First-principles data

CO<sub>2</sub> (carbon dioxide) [Fm-3m, #225]
functional: GAM
remark: doubtful: it includes the strain energy of another functional's geometry
formation enthalpy: 2.67 eV per atom

Cu5 Rh1 [Cmmm, #65]
functional: BLYP
remark: doubtful: it includes the strain energy of another functional's geometry
formation enthalpy: 0.05 eV per atom

Hg2 Pb2 S5 Sn1 [R3m, #160]
functional: N12
remark: doubtful: it includes the strain energy of another functional's geometry
formation enthalpy: -0.20 eV per atom

Ba2 O6 Pb1 W1 [C2/m, #12]
functional: GGA-PBEsol
formation enthalpy: -2.39 eV per atom

Cd3HgSeTe3 [P3m1]
functional: r²SCAN
formation enthalpy: -0.51 eV per atom

PdCoAuIn [Pmmm]
functional: PET-OMat-S (machine-learned potential)
formation enthalpy: -0.09 eV per atom

Sb2 Se2 Te1 [R3m, #160]
functional: rVV10
formation enthalpy: -0.22 eV per atom

Fe3 Zn1 [I4/mmm, #139]
functional: optPBE-vdW
formation enthalpy: 0.05 eV per atom

C2 W1 [R-3m, #166]
functional: r2SCAN+SOC
formation enthalpy: 1.09 eV per atom

Fe5 Mn2 Pt3 [P2/m, #10]
functional: optPBE-vdW
remark: doubtful
formation enthalpy: -0.01 eV per atom

Ca1 H4 Ti1 [R-3m, #166]
functional: MACE-MPA-0 (machine-learned potential)
formation enthalpy: -0.48 eV per atom

Pd2 Ta5 V1 [P-4m2, #115]
functional: GGA-PBEsol
formation enthalpy: -0.15 eV per atom